Simulation summary

[r2SCAN+rVV10 on r2SCAN geometries] an extra Ru atom in amorphous SiBCN with 8% H, charge +2, Fermi level at mid-gap, mean over cells' lowest sites (remark: not checked against measurements; the glass is a bond-switching model; the guest binds to a flaw of the glass in some cells; the glass settled further in some cells): E_sol (ref. bulk Ru) = 2.37 eV, incorporation energy relative to an isolated Ru atom = -4.30 eV